Simulation summary

r2SCAN0+SOC predicts that S_O (site 2 of 3) in high-temperature barium metasilicate (substitution level 1/24) has a computed max. energy gap near EF of 6.656 eV and a computed energy of the lowest unoccupied state relative to the highest occupied state of 6.656 eV.